Computed values

r2SCAN run on Ni₄Al (space group P4/mmm) finished: magnetic moment = 0.34 μB/atom
r2SCAN+rVV10 run on Rb₂MoF₈ (space group Pnma) finished: magnetic moment = 0.00 μB/atom